DFT results

When layered perovskite Sr₂MoO₄ is calculated with r2SCAN, from the optical spectrum, the intraband plasma frequency is 2.39 eV. When RuTe2 (space group Pa-3) (temperature: 300, grain: 50) is calculated with r²SCAN, the κ_ph ∥ c (300 K, BTE, r2SCAN) is 17.00 W m-1 K-1 and the κ_L/κ_L,bulk for a grain size of 50 nm (r2SCAN, 300 K) is 45 %. When KNaLiP₇ (space group Pbca) is calculated with r²SCAN, the heat of formation is -0.43 eV per atom. We ran r2SCAN+rVV10 on RuAs₄ (space group C2/c) and found that its mass per unit volume is 6.89 g/cc and its E_coh per atom is 4.02 eV per atom. When ScZr₂Pd (space group Cmcm) is calculated with r2SCAN, from the Fermi surface, the mean free-carrier plasma frequency ω_pl is 2.87 eV. We ran GW (G₀W₀@r2SCAN) on CdInGaSnP₄ (space group I4̄) (start: r²SCAN) and found that its calculated electronic band gap is 1.51 eV. We ran r²SCAN on YAsO3 (space group P21/c) and found that its average volume per atom is 13.6 Å³ per atom. We ran strained cells' stresses (r2SCAN+rVV10) on InSiTe₃ (space group R3̄) (temperature: 600, bands: hse06, carriers: electrons, doping: 19) and found that its longitudinal (P-wave) modulus fed into AMSET is 47 GPa.